First-principles data

perturbation theory (r2SCAN) run on Cu3TaTe3Se [R3m], temperature: 600, bands: hse06, carriers: holes, doping: 19 finished: electronic dielectric constant supplied to AMSET = 8.3
perturbation theory (r2SCAN) run on Cu2BeSnTe4 [I-4] finished: electronic dielectric constant supplied to AMSET = 13.2
perturbation theory (r2SCAN) run on Cu3Au3Ta2Te8 [R3m], temperature: 600, bands: hse06, carriers: electrons, doping: 19 finished: electronic dielectric constant supplied to AMSET = 8.9
perturbation theory (r2SCAN) run on NaAlAs4 [Pnma], temperature: 600, bands: hse06, carriers: electrons, doping: 19 finished: electronic dielectric constant supplied to AMSET = 10.4
perturbation theory (r2SCAN) run on Ag2AuGe2Si3P6 [Cm] finished: electronic dielectric constant supplied to AMSET = 17.3
perturbation theory (r2SCAN) run on CuAu3Ga3AlTe8 [P-4] finished: electronic dielectric constant supplied to AMSET = 13.3
perturbation theory (r2SCAN) run on Cs2NaPt3IrTe6 [R-3m], temperature: 300, bands: hse06, carriers: holes, doping: 19 finished: electronic dielectric constant supplied to AMSET = 9.8
perturbation theory (r2SCAN) run on RbSn3Sb3 [Pnma], temperature: 900, bands: hse06, carriers: electrons, doping: 19 finished: electronic dielectric constant supplied to AMSET = 12.9
perturbation theory (r2SCAN) run on PbCuScS3 [Cmcm], temperature: 900, bands: hse06, carriers: electrons, doping: 19 finished: electronic dielectric constant supplied to AMSET = 10.1
perturbation theory (r2SCAN) run on HgZn3Sb8 [P21], temperature: 600, bands: hse06, carriers: electrons, doping: 19 finished: electronic dielectric constant supplied to AMSET = 13.9
perturbation theory (r2SCAN) run on KGaAs4 [Pnma], temperature: 900, bands: hse06, carriers: holes, doping: 19 finished: electronic dielectric constant supplied to AMSET = 9.3
perturbation theory (r2SCAN) run on CsIn5Te8 [P2], temperature: 600, bands: hse06, carriers: holes, doping: 19 finished: electronic dielectric constant supplied to AMSET = 6.7
perturbation theory (r2SCAN) run on CsInSb4 [Pnma], temperature: 600, bands: hse06, carriers: electrons, doping: 19 finished: electronic dielectric constant supplied to AMSET = 10.0
perturbation theory (r2SCAN) run on Sb2TeS2 [Pnma], temperature: 900, bands: hse06, carriers: holes, doping: 19 finished: electronic dielectric constant supplied to AMSET = 12.2
perturbation theory (r2SCAN) run on diboron trioxide-I finished: electronic dielectric constant supplied to AMSET = 2.7
perturbation theory (r2SCAN) run on Sc2SeS2 [Immm] finished: electronic dielectric constant supplied to AMSET = 7.6
perturbation theory (r2SCAN) run on PbGeS2 [P2_1/c], temperature: 600, bands: hse06, carriers: electrons, doping: 19 finished: electronic dielectric constant supplied to AMSET = 10.6
perturbation theory (r2SCAN) run on La3Au3Bi3As [R3c], temperature: 900, bands: hse06, carriers: holes, doping: 19 finished: electronic dielectric constant supplied to AMSET = 27.1
perturbation theory (r2SCAN) run on zincospiroffite (Zn2Te3O8), temperature: 900, bands: hse06, carriers: electrons, doping: 19 finished: electronic dielectric constant supplied to AMSET = 4.1
perturbation theory (r2SCAN) run on In2SeS2 [I4_1md] finished: electronic dielectric constant supplied to AMSET = 4.8
perturbation theory (r2SCAN) run on AgGa5S8 [P-42m] finished: electronic dielectric constant supplied to AMSET = 5.6
perturbation theory (r2SCAN) run on HgCd3Sb3As2P3 [P2_1], temperature: 600, bands: hse06, carriers: electrons, doping: 19 finished: electronic dielectric constant supplied to AMSET = 12.2
perturbation theory (r2SCAN) run on TlBiS4 [Pcca], temperature: 900, bands: hse06, carriers: electrons, doping: 19 finished: electronic dielectric constant supplied to AMSET = 10.9
perturbation theory (r2SCAN) run on AgCu2TaSe4 [P-42m], temperature: 600, bands: hse06, carriers: holes, doping: 19 finished: electronic dielectric constant supplied to AMSET = 6.0